| crystal | space group | case | theory | remark | result |
|---|---|---|---|---|---|
| HfPt5 | Cmmm | - | HSE12s | - | lowest ω_opt(Γ) (< 0 if imaginary) 94.48 cm-1 |
| CuAlSTe | Cc | +1% biaxial strain in the (001) plane | r2SCAN meta-GGA | - | longest Te bond length in the first coordination shell 2.621 Å; out-of-plane strain normal to (001) -1.150 % |
| Mg3N2 | R-3c | at 4 GPa | r2SCAN meta-GGA | without LO-TO splitting | highest optical phonon frequency at Γ 601 cm-1 |
| L10 PtV | - | +2% biaxial strain in (001), no Poisson relaxation | MEAM (force field) | without LO-TO splitting | highest optical phonon frequency at Γ 598 cm-1 |
| SrCaBi2O6 | R3 | - | revPBE0 | - | mean atomic volume 15.5 Å^3/atom |
| CaClI | C2/m | +3% uniaxial strain along [001], other dimensions held | r²SCAN+D3(BJ) | - | E_strained − E_unstrained 3.298 meV/atom; uniaxial stress σ (positive in tension) 1.006 GPa |
| tetragonal CaCs2MgSb2 | P-4m2, tetragonal | cell parameters taken from Cs2CaMgBi2 | r2SCAN meta-GGA | - | calculated direct gap Eg,dir 1.559 eV |
| tetragonal NbNi4 | I4/m, tetragonal | - | HISS | - | lowest ω_opt(Γ) (< 0 if imaginary) 173.7 cm-1 |